Ca₃P₃N₇ (space group Cc) was studied in r2SCAN meta-GGA, where its volumetric mass density equals 3.20 g/cm3, its formation energy ΔE_cp relative to the most competing phases equals 110 meV per atom and its atomization energy per atom equals 4.91 eV per atom. Within r2SCAN meta-GGA, SbSF (space group Cmc2₁) is found to have a volumetric mass density of 4.39 g/cm3, a formation energy ΔE_cp relative to the most competing phases of 51 meV per atom and an atomization energy per atom of 3.35 eV per atom.